Compound & Space group & Case & Functional & Remark & Result \\
\hline
lead tin titanium oxide Pb$_2$SnTiO$_6$ & I4/m & +2% biaxial (100) strain at constant perpendicular cell length & GGA-PBE & doubtful & elastic strain energy 10.70 meV atom⁻¹ \\
RuGa & Pm-3m & on the lattice of RuSi & GGA-PBEsol & - & Poisson's ratio from the Hill-averaged bulk and shear moduli 0.317; polycrystalline longitudinal sound velocity 6.707 km s⁻¹; polycrystalline transverse sound velocity 3.475 km s⁻¹; Debye characteristic temperature from elastic data 501.3 K \\
cesium cadmium lead fluoride Cs$_2$CdPbF$_6$ & Fm-3m & - & GGA-PBEsol & - & formation energy from the elements -2.5 eV per atom \\
Bi3SbTe6 & R3m & - & DFT-LDA & - & formation energy from the elements -0.2 eV per atom \\